Calculated properties

When the complex formed by substitutional Hf on the In site and substitutional Mg on the Zn site in ZnGaInO4 (space group P2/m) (ordered alloy) is calculated with HSE06, the complex binding energy (> 0 is attractive) for Hf_In[+1] + Mg_Zn[0] ⇌ (Hf_In-Mg_Zn)[+1] is 0.06 eV.

When the complex formed by substitutional C on the O site and substitutional Si on the Hf site in monoclinic HfO2 is calculated with HSE06, the complex binding energy (> 0 is attractive) for C_O[+4] + Si_Hf[0] ⇌ (C_O-Si_Hf)[+4] is 2.97 eV, the complex binding energy (> 0 is attractive) for C_O[+3] + Si_Hf[0] ⇌ (C_O-Si_Hf)[+3] is 3.04 eV, the complex binding energy (> 0 is attractive) for C_O[+2] + Si_Hf[0] ⇌ (C_O-Si_Hf)[+2] is 3.32 eV and the complex binding energy (> 0 is attractive) for C_O[-2] + Si_Hf[0] ⇌ (C_O-Si_Hf)[-2] is 1.33 eV.

We ran r2SCAN on C on O's site next to Si on Al's site in α-Al2O3 (space group R-3c) (remark: C_O–Si_Al(+5) has rearranged away from the named sites; C_O–Si_Al(+5) may not be converged; the host may rearrange around C_O–Si_Al(+5); C_O(+4) may not be converged) and found that its complex binding energy (> 0 is attractive) for C_O[+4] + Si_Al[+1] ⇌ (C_O-Si_Al)[+5] is -1.12 eV.

We ran HSE06 on the complex formed by substitutional Cl on the Te site and substitutional N on the Te site in cubic ZnTe (remark: the host may rearrange around Cl_Te–N_Te(-2); the host may rearrange around Cl_Te(-1)) and found that its complex binding energy (> 0 is attractive) for Cl_Te[-1] + N_Te[-1] ⇌ (Cl_Te-N_Te)[-2] is -0.01 eV.

When the complex formed by substitutional La on the Hf site and substitutional W on the Hf site in ZrHfO4 (space group Pc) (ordered alloy) is calculated with HSE06 (remark: some electrons of La_Hf–W_Hf(-4) may be the host's own; some electrons of W_Hf(-3) may be the host's own), the complex binding energy (> 0 is attractive) for La_Hf[-1] + W_Hf[-3] ⇌ (La_Hf-W_Hf)[-4] is -0.01 eV.

We ran r2SCAN on the complex formed by substitutional Ga on the Si site and substitutional S on the O site in α-quartz SiO2 and found that its complex binding energy (> 0 is attractive) for Ga_Si[+1] + S_O[+1] ⇌ (Ga_Si-S_O)[+2] is 3.06 eV, its complex binding energy (> 0 is attractive) for Ga_Si[0] + S_O[+1] ⇌ (Ga_Si-S_O)[+1] is 2.36 eV, its complex binding energy (> 0 is attractive) for Ga_Si[-1] + S_O[+1] ⇌ (Ga_Si-S_O)[0] is 2.01 eV and its complex binding energy (> 0 is attractive) for Ga_Si[-1] + S_O[0] ⇌ (Ga_Si-S_O)[-1] is 0.73 eV.

We ran r2SCAN on the complex formed by substitutional Mg on the Ga site and substitutional S on the N site in wurtzite GaN (space group P6_3mc) and found that its complex binding energy (> 0 is attractive) for Mg_Ga[-1] + S_N[+1] ⇌ (Mg_Ga-S_N)[0] is 0.63 eV.

When the complex formed by substitutional Ca on the Zr site and substitutional Nb on the Zr site in monoclinic ZrO2 (space group P2_1/c) is calculated with r2SCAN, the complex binding energy (> 0 is attractive) for Ca_Zr[-2] + Nb_Zr[+1] ⇌ (Ca_Zr-Nb_Zr)[-1] is 0.54 eV, the complex binding energy (> 0 is attractive) for Ca_Zr[-2] + Nb_Zr[0] ⇌ (Ca_Zr-Nb_Zr)[-2] is 0.14 eV and the complex binding energy (> 0 is attractive) for Ca_Zr[-2] + Nb_Zr[-1] ⇌ (Ca_Zr-Nb_Zr)[-3] is -0.25 eV.

When B on Si's site next to P on Si's site in beta-Si3N4 (space group P63/m) is calculated with PBE0 (remark: some electrons of B_Si–P_Si(-4) may be the host's own; B_Si–P_Si(-4) may not be converged; some electrons of P_Si(-3) may be the host's own), the complex binding energy (> 0 is attractive) for B_Si[-1] + P_Si[-3] ⇌ (B_Si-P_Si)[-4] is -1.35 eV.

We ran HSE06 on the complex formed by substitutional N on the O site and the H interstitial in zircon-type HfSiO4 (remark: N_O–H_i(-2) is lower with its parts further apart) and found that its complex binding energy (> 0 is attractive) for Fermi level at the conduction band minimum is -0.48 eV.

We ran HSE06 on the complex formed by a Si-on-C antisite defect and the H interstitial in 4H-SiC (space group P6_3mc) and found that its complex binding energy (> 0 is attractive) for Si_C[0] + H_i[+1] ⇌ (Si_C-H_i)[+1] is 0.45 eV and its complex binding energy (> 0 is attractive) for Si_C[0] + H_i[-1] ⇌ (Si_C-H_i)[-1] is 0.29 eV.

When the complex formed by substitutional Ca on the Ga site and a vacancy on the Ga sublattice in β-Ga2O3 (space group C2/m) is calculated with PBE0 (remark: Ca_Ga–v_Ga(0) can rearrange into a lower defect; Ca_Ga–v_Ga can rearrange into a lower defect; v_Ga(+1) can rearrange into a lower defect; the host may rearrange around v_Ga(+1); v_Ga can rearrange into a lower defect), the complex binding energy (> 0 is attractive) for Ca_Ga[-1] + V_Ga[+1] ⇌ (Ca_Ga-V_Ga)[0] is 1.26 eV.